formula, space group, method, result
Nd5Tc2O12, C2/m, r²SCAN, hole mass (at 7° from a) 4.8 m_e; hole mass (at 7° from the normal to the ab plane) 18 m_e; hole mass (along b) 19 m_e
Hf2ZrCo, P4/mmm, r²SCAN, width of hyperbolic range 0.00 eV; mean interband ε2 from 800 to 2500 nm 42
ordered SrTe0.5S0.5, P6_3/mmc, r2SCAN+rVV10 shifted to the HSE06 gap, refractive index at 589 nm (across c) 2.36; refractive index at 589 nm (along c) 2.37
Mo2Ni6P3, Pmmn, r²SCAN, absorption of a small sphere in water (400 to 700 nm) 15 μm²/μm³; absorption of a small sphere in water (700 to 1350 nm) 4.6 μm²/μm³
K3CeNp2Se6, C2/m, r2SCAN+rVV10, electron density of states mass 1.2 m_e; effective density of conduction states at 300 K 3.4e+19 per cm³; distance to the next conduction band of its spin 0.09 eV; distance to the conduction bottom of the other spin 0.38 eV; hole density of states mass 15 m_e; effective density of valence states at 300 K 1.5e+21 per cm³
TaW2Fe9, R-3m, r²SCAN, magnetisation 1.56 T; spin polarisation at Fermi level 5 %
NiAu2F8, P2_1/c, r2SCAN+U, elastic constant (C46) 1.1 GPa
Ca2Ir2GaSn3, Cm, r²SCAN, interband ε2 (0.5 eV) 36; interband ε2 (0.75 eV) 36; interband ε2 (1 eV) 22; interband ε2 (1.25 eV) 16; interband ε2 (1.5 eV) 19; interband ε2 (2 eV) 13
Fr2TlPdF6, Fm-3m, r²SCAN, nearest neighbours (Pd–F) 2.05 Å; nearest neighbours (Tl–F) 2.62 Å; nearest neighbours (Fr–F) 3.32 Å
K2Na3SiP3, Pnma, r2SCAN+rVV10 shifted to the HSE06 gap, calculated onset above band gap 0.33 eV; onset of direct absorption at 10 per μm 2.60 eV; direct absorption at 589 nm 1.5 per μm; efficiency of an ideal solar cell 0.5 μm thick by direct absorption 19.8 %
As2Se5, Fdd2, r2SCAN+rVV10, electron effective mass 1.00 m_e
Ca2YAgS4, P2/m, HSE, calculated band gap 1.96 eV
VNiRuIr, Pmmm, r²SCAN, elastic constant (C44) 207 GPa; elastic constant (C55) 211 GPa; elastic constant (C66) 214 GPa
CaAuGa, P-6m2, r²SCAN, mean Bader basin volume (Ca) 13.7 Å³; mean Bader basin volume (Au) 29.9 Å³; mean Bader basin volume (Ga) 21.9 Å³
TaV5Mo4, P4/mmm, r²SCAN, resistivity times mean free path along worst axis 10.3 ×10⁻¹⁶ Ω m²
CaBi3S6, P21/m, r2SCAN+rVV10, states at the Fermi level per eV per atom of its element (Ca 3d) 0.054; states at the Fermi level per eV per atom of its element (Bi 6s) 0.14; states at the Fermi level per eV per atom of its element (Bi 6p) 0.036; states at the Fermi level per eV per atom of its element (S 3p) 0.44